Calculated properties

Na3HPo (Pm-3m, cubic) | r2SCAN meta-GGA | mean Bader charge (Na): 0.83 e | mean Bader charge (H): -0.84 e | mean Bader charge (Po): -1.63 e
Y2BiGaS6 (P21/m) | r2SCAN+rVV10 | mean Bader charge (Y): 2.03 e | mean Bader charge (Bi): 1.36 e | mean Bader charge (Ga): 1.32 e | mean Bader charge (S): -1.12 e
NaLiMoCl6 (P-31c) | r2SCAN+U | mean Bader charge (Na): 0.89 e | mean Bader charge (Li): 0.91 e | mean Bader charge (Mo): 2.03 e | mean Bader charge (Cl): -0.64 e
Ta3Cu3N (Fd-3m, cubic) | r2SCAN meta-GGA | mean Bader charge (Ta): 1.09 e | mean Bader charge (Cu): -0.44 e | mean Bader charge (N): -1.95 e